Formula, Symmetry, Case, Functional, Remark, Result
NiAuIn2, P-3m1, -, PBEsol, -, density of electronic states g(E) within roughly 0.2 eV on either side of the Fermi level 0.423 states/eV per atom; average vF 8.552 10⁵ m/s; Hill shear modulus 28.16 GPa; Hill-averaged Young's modulus 77.34 GPa; elastic stiffness constant C11 122.5 GPa; elastic stiffness constant C12 90.52 GPa
Ba3In2Zn, P4/mmm, at the lattice parameters of Ba3Mg2Zn, r2SCAN, -, density of electronic states g(E) within roughly 0.2 eV on either side of the Fermi level 0.841 states/eV per atom; directionally averaged bare plasma frequency 3.841 eV; unscreened plasma energy in the basal plane 3.934 eV; intraband plasma frequency ωp (E ∥ c) 3.647 eV; direction-averaged ρλ 18.55 10⁻¹⁶ Ω m²; (ρλ)_ab 17.45 10⁻¹⁶ Ω m²
CaZrIr2, P4/mmm, -, SOGGA, doubtful, density of electronic states g(E) within roughly 0.2 eV on either side of the Fermi level 0.374 states/eV per atom; average vF 5.454 10⁵ m/s
Cr2AlB, P63/mmc, -0.8% axial strain in the [11-20] direction, LDA, -, "density of electronic states g(E) within roughly 0.2 eV on either side of the Fermi level 0.854 states/eV per atom; strain-induced change in total energy 0.603 meV atom⁻¹; σ (uniaxial, tension positive) -2.219 GPa"
LuYRu2Si2, P4mm, -, BEEF-vdW, -, density of electronic states g(E) within roughly 0.2 eV on either side of the Fermi level 0.619 states/eV per atom
ScAl2, P6/mmm, -, MS0, -, density of electronic states g(E) within roughly 0.2 eV on either side of the Fermi level 0.392 states/eV per atom; average vF 5.505 10⁵ m/s
ScAgCuIn, F-43m, under biaxial strain of -1% in the (001) plane, r2SCAN+SOC, -, density of electronic states g(E) within roughly 0.2 eV on either side of the Fermi level 0.358 states/eV per atom; average vF 6.182 10⁵ m/s; strain-induced change in total energy 0.865 meV atom⁻¹; mean in-plane normal stress in the tension-positive convention -0.730 GPa
HfIrSn, F-43m, -, LDA, -, density of electronic states g(E) within roughly 0.2 eV on either side of the Fermi level 1.317 states/eV per atom; average vF 2.637 10⁵ m/s
TiMo2RuN2, Imm2, -, MS-PBEl, -, density of electronic states g(E) within roughly 0.2 eV on either side of the Fermi level 0.465 states/eV per atom
Au3Zn, P4/mmm, -, BEEF-vdW, -, density of electronic states g(E) within roughly 0.2 eV on either side of the Fermi level 0.287 states/eV per atom; average vF 11.23 10⁵ m/s
Hf4RhZn, P4/mmm, "(001) in-plane biaxial strain of +3%, no out-of-plane cell relaxation", r2SCAN, -, density of electronic states g(E) within roughly 0.2 eV on either side of the Fermi level 0.569 states/eV per atom; strain-induced change in total energy 31.91 meV atom⁻¹; mean in-plane normal stress in the tension-positive convention 8.383 GPa
RhPt2Zn, Cmmm, under biaxial strain of -4.5% in the (001) plane, rev-vdW-DF2, doubtful, density of electronic states g(E) within roughly 0.2 eV on either side of the Fermi level 0.801 states/eV per atom